Calculated properties

Q: What does HSE give for the apatite-type Ba$_2$FLa$_3$O$_{12}$Si$_3$(11$\bar{2}$1) surface (top layer F (out of LaOF), then a half layer of Ba$_2$La$_4$, O, O, 2 O, O, LaO (out of LaOF) and SiO$_2$, from the bulk band edges)?
A: The ionization energy is 6.05 eV.

Task: estimate the HSE result for the BaCuS$_3$Y(0 1 1) surface [Cmcm, #63] (top layer Cu, then S, from the bulk band edges).
Answer: ionization energy 5.92 eV

Q: What does HSE give for the AgCu$_2$S$_4$Ta(1 0 0) surface [P$\bar{4}$2m, #111] (top layer a half layer of Cu, then 2 S, from the bulk band edges)?
A: The ionization energy is 5.27 eV.

Q: What does r2SCAN+rVV10 give for the Ga$_2$SiTe(0 0 1) surface [I$\bar{4}$2d, #122] (top layer a half layer of Ga, then SiTe, from the bulk band edges)?
A: The ionization energy is 4.74 eV.

Q: What does HSE give for the As$_4$Ba$_3$Si$_2$(0 1 0) surface [C2/c, #15] (top layer Ba, then Ba and 2 As, from the bulk band edges)?
A: The ionization energy is 3.53 eV.

Q: What does r2SCAN+rVV10 give for the NSTa(0001) surface [R$\bar{3}$m, #166] (top layer S, then Ta, from the bulk band edges)?
A: The ionization energy is 6.66 eV.

Q: What does HSE give for the (001) surface of SrAg2GeF8 [P2/m] (ending in 3 F over SrGe, from the bulk band edges)?
A: The ionization energy is 7.50 eV.

Q: What does r²SCAN give for the B$_2$O$_6$SrZr(01$\bar{1}$2) surface [R$\bar{3}$, #148] (top layer O, then B, O, O and SrZr, from the bulk band edges)?
A: The ionization energy is 7.66 eV.

Task: estimate the HSE result for the (21-30) surface of Rb2PtC2 [P-3m1] (ending in Rb over PtC2, from the bulk band edges).
Answer: ionization energy 3.05 eV

Task: estimate the r2SCAN+rVV10 result for the HgSe$_3$Zn$_2$(0 1 0) surface [Cc, #9] (top layer HgZnSe, then Se, from the bulk band edges).
Answer: ionization energy 5.84 eV

Q: What does r2SCAN+rVV10 give for the La$_2$OSe$_2$(1 0 1) surface [Pnma, #62] (top layer Se (out of LaSe), then La (out of LaSe) and Se, from the bulk band edges)?
A: The ionization energy is 5.95 eV.

Q: What does r²SCAN give for the Bi$_5$La$_3$O$_{12}$(2 1 1) surface [I$\bar{4}$3m, #217] (top layer La$_2$Bi$_2$O, then O, from the bulk band edges)?
A: The ionization energy is 5.14 eV.

Q: What does HSE give for the Ag$_2$BGaS$_4$(1 0 1) surface [I$\bar{4}$, #82] (top layer Ag, then S, from the bulk band edges)?
A: The ionization energy is 5.96 eV.

Q: What does r²SCAN give for the (11-1) surface of Ba(BF4)2 [C2/m] (ending in 2 F over F, from the bulk band edges)?
A: The ionization energy is 9.70 eV.

Task: estimate the HSE result for the CuInSSe(1 1 0) surface [Cc, #9] (top layer S, then In, from the bulk band edges).
Answer: ionization energy 5.88 eV

Q: What does HSE give for the Cl$_7$Ga$_2$In(0 1 0) surface [Pna2$_1$, #33] (top layer Cl, then a half layer of Cl and Cl, from the bulk band edges)?
A: The ionization energy is 7.36 eV.